First-principles data

compound & symmetry & system & method & remark & result \\
\hline
PtRhV$_{6}$ & Pm$\bar{3}$ & Co-for-Rh substitution (Co$_{\mathrm{Rh}}$), 1 of 4 replaced & DFT (PBEsol) & - & near-Fermi-level density of states (DOS, window half-width ≈ 0.4 eV) 1.138 states/eV per atom \\
TaZrCrC$_{3}$ & Imm2 & Cl-for-C substitution (Cl$_{\mathrm{C}}$) (site 3 of 3), 1 of 15 replaced & DFT (PBEsol) & - & a-axis lattice constant 3.146 Å; b 4.521 Å; unit cell dimension c 9.388 Å; average bond length at the dopant site (6 nearest neighbors) 2.500 Å; volume change per atom 2.863 % \\
Sn$_{2}$Ge$_{3}$ & I4$_{1}$ & neutral Ge vacancy (V$_{\mathrm{Ge}}$) (next to 2 Ge and 2 Sn), periodic cell with 30 atoms & DFT-LDA & - & near-Fermi-level density of states (DOS, window half-width ≈ 0.4 eV) 0.217 states/eV per atom \\
Cu$_{2}$CaGeSe$_{4}$ & I$\bar{4}$2m & (100)-oriented surface, film 15.2 angstroms in thickness & HSE12s & - & calculated minimum direct band gap 2.016 eV \\
RhSn2 & - & (101) film, about 11 Å thick & r2SCAN meta-GGA & - & calculated bandgap 0.00 eV \\
ZnAlTa$_{10}$ & C2/m & - & r2SCAN meta-GGA & - & density 15.01 g cm⁻³; ⟨d$_{NN}$⟩ 2.810 Å; a-axis lattice constant 8.991 Å; b 6.912 Å; unit cell dimension c 7.136 Å; angle between the a and c axes of the conventional cell 108.3 ° \\
MoTi$_{2}$C$_{3}$ & Pnma & (001)-oriented surface, film 4.6 angstroms in thickness & DFT-LDA & - & work function Φ 4.50 eV \\
GaIn$_{5}$P$_{4}$As$_{2}$ & Cm & - & DFT-LDA & doubtful: it includes the strain energy of another functional's geometry & ΔH$_{f}$ -0.23 eV per atom \\